ordered Hf0.5Zr0.5N in I4_1/amd, no. 141, (001) surface, 9.0 Å thick film | DFT (PBE) | N(E) within ~0.2 eV of E_F 0.410 states/eV per atom
LaYB6C6 in R3m, no. 160 | optB88-vdW (remark: doubtful: it includes the strain energy of another functional's geometry) | ΔH_mix relative to LaB3C3 (R3m) and YB3C3 (R3m) 43.88 meV per atom
CaRuO3 in Pnma, (100) surface, 8.3 Å film | r2SCAN meta-GGA | γ_surf 1.4 J m⁻²
rock salt hafnium carbide in Fm-3m, no. 225, (110) surface, 6.6 Å thick film | DFT (PBE) | electron work function 3.3 eV [observed: HfC (Fm-3m): work function = 3.4 eV]
CdSnSb2 in P3m1, no. 156 | DFT (PBEsol) | lowest q = 0 optical phonon frequency ν_opt (minus sign if imaginary) 23.07 cm^-1
AlH3 in Pnnm, (010) surface, 7.3 Å film | PBEsol+D3(BJ) (remark: doubtful: the cells may differ in a second way, such as a distortion that only some of them made, so their differences needn't come from the stated change) | electron affinity χ 4.6 eV
PtAg3 in Pm-3m, no. 221, (111) surface, 6.9 Å thick film | DFT (PBEsol) (remark: doubtful) | N(E) within ~0.2 eV of E_F 0.261 states/eV per atom
zinc blende silver bromide | PBE0 | theoretical energy gap 2.8 eV [observed: AgBr (Fm-3m): band gap = 2.8 eV]
layered hexagonal AlN in P63/mmc | RPBE (remark: doubtful: it includes the strain energy of another functional's geometry) | E_form -1.1 eV per atom [observed: AlN (hexagonal, P63mc): formation enthalpy = -318.6 kJ/mol]
In, (111) film, about 9 Å thick, with Sn for the outermost In | r2SCAN meta-GGA (remark: doubtful) | D(E_F) 0.569 states/eV per atom
K4Ag2SbBi in Amm2, no. 38 | r2SCAN+rVV10 (remark: doubtful: it includes the strain energy of another functional's geometry) | E_form -0.4 eV per atom
CaCH2O3Cl in C2/m, no. 12, neutral vacancy on the Cl sublattice (V_Cl), supercell size: 32 atoms | DFT (PBEsol) | net spin magnetic moment per cell 1 μB | highest spin moment of any atom 0.096 μB
NbSiC2 in P6_3mc, no. 186, As dopant on a C site (As_C) (next to 3 Nb and 1 Si), site fraction 1/16 | r2SCAN+D3(BJ)-ATM | N(E) within ~0.4 eV of E_F 0.378 states/eV per atom
HfTiSi4 in Amm2, neutral Ti-on-Si antisite (site 1 of 4), 30-atom cell | AM05 | N(E) within ~0.4 eV of E_F 0.293 states/eV per atom
SnCdSSe in R3m, no. 160, nanosheet, layer count 4 | rev-vdW-DF2 (remark: doubtful) | electron work function 4.4 eV
MgZn3Te4 in I-42m, neutral Zn interstitial, 32-atom cell, from the pure elements | DFT (PBEsol) | formation enthalpy 1.8 eV
InGa2PAs2 in P3m1, no. 156 | DFT (PBEsol) (remark: doubtful: the gap is so narrow that the bands may be crossed or inverted) | theoretical energy gap 0.0 eV
FeSi-type rhenium monosilicide, Cd dopant on a Re site (Cd_Re), site fraction 1/16 | DFT (PBEsol) | substitution energy E_sub 2.4 eV
ordered FeNiAs0.5P0.5 in R-3m, no. 166, (11-20) surface, 3.7 Å thick film | DFT (PBEsol) | γ_surf 1.5 J m⁻²
Y4P3N in Pm-3m, no. 221 | PET-OMat-S (machine-learned potential) | E_form -1.5 eV per atom
ordered Al0.5Ga1.5O3 in Cm, no. 8 | WC (remark: doubtful: it includes the strain energy of another functional's geometry) | ΔH_mix relative to Al2O3 (C2/m) and Ga2O3 (C2/m) -6.132 meV per atom
HfWO4 in Cmmm, no. 65, (010) surface, 13.9 Å thick film | PET-OMat-S (machine-learned potential) | γ_surf 1.1 J m⁻²
MoSiC2 in P6_3mc, no. 186, (11-20) surface, 6.2 Å thick film | DFT-LDA (remark: doubtful: it includes the strain energy of another functional's geometry) | γ_surf 2.2 J m⁻²
Cs4Ag2SbBi in Amm2 | PET-MAD-S 1.6 (machine-learned potential) | E_form -0.5 eV per atom